DFT results

In2S (Cmcm) was studied in r2SCAN+SOC, where its DOS within ~0.2 eV of EF equals 0.194 states/eV per atom.